With TASK, we obtain for nitrogen vacancy near the SiO<sub>2</sub>/GaN(1-100) interface (3.4-Å depth into GaN relative to interface 2, bonded to 4 Ga atoms) (remark: one site in one model; shallow levels aren't counted) a stable charge with the Fermi level at the VBM of GaN of 3 e and a stable charge with the Fermi level at the CBM of GaN of -1 e. Calculations on interstitial H near the Si<sub>3</sub>N<sub>4</sub>/GaN interfaces on both polar faces (inside the a-Si<sub>3</sub>N<sub>4</sub> film, 0.9 Å from its boundary with nitrogen-face GaN(000-1) (interface no. 2), bonding partners 1 N at net charge +1, 1 Si at net charge -1) with HSE06 hybrid DFT (remark: one site in one model; shallow levels aren't counted) yield a stable charge with the Fermi level at the VBM of GaN of 1 e and a stable charge with the Fermi level at the CBM of GaN of -1 e. With HISS, we obtain for an N vacancy near the interface of Al2O3 on GaN(0001) (1.5 Å into the GaN from interface 1, the Ga face, (0001), of GaN against Al2O3) (remark: one site in one model; shallow levels aren't counted; the defect moves or rebonds away from this site; includes a wider rearrangement of the stack) a stable charge with the Fermi level at the VBM of GaN of 3 e and a stable charge with the Fermi level at the CBM of GaN of -1 e.